Computed values

When a neutral Mo-on-Al antisite (next to 3 Al, 12 Co and 1 Mo) in NbMoCo8Al2 in P3m1 (36-atom cell) is calculated with r²SCAN (remark: doubtful), the total magnetic moment per cell is 41.76 Bohr magnetons.